Computed values

Compound  Symmetry  Case  Theory  Remark  Result
theta-aluminium oxide  C2/m, no. 12  defect pair of an O vacancy defect and substitutional Si on the Al site, charge 0, spin 1/2, on the Al site with 4 O at a mean 1.77 Å and the O site with 3 Al at a mean 1.79 Å, about C1 symmetry, nucleus: O with 1 Si at 1.75 Å and 3 Al at 1.94 to 2.10 Å, 4.46 Å from the atom with the most spin  r2SCAN on HSE06 geometries  in a test radical the isotropic part was over 25% off the all-electron value  isotropic ¹⁷O hyperfine coupling a -50.7 MHz; axial ¹⁷O hyperfine coupling b (A∥ = a + 2b) -5.40 MHz
HfSiO4  I41/amd  N on O's site next to Ti on Hf's site, charge 0, spin 1/2, about Cs symmetry, nucleus: O with 1 Si at 1.63 Å and 2 Hf at 2.11 to 2.28 Å, 2.86 Å from the atom with the most spin, mean of 2 alike  DD-PBE0 on HSE06 geometries  -  isotropic ¹⁷O hyperfine coupling a -6.27 MHz; axial ¹⁷O hyperfine coupling b (A∥ = a + 2b) -3.09 MHz; net spin on the atom (in its Voronoi cell) 0.017 electrons